First-principles data

We ran optB88-vdW on C<sub>10</sub>H<sub>10</sub>FeN<sub>4</sub>O<sub>10</sub> (P-1) (at 3 GPa) and found that its largest spin moment on one atom is 3.576 μB.